{"formula": "monoclinic Bi3 K6 Na6 Sb1", "sg": "Cm, No. 8", "xc": "r2SCAN", "remark": "doubtful: it includes the strain energy of another functional's geometry", "energy of mixing from K3Na3Bi2 and K3Na3Sb2 in the P3m1 structure [meV/atom]": 1.388}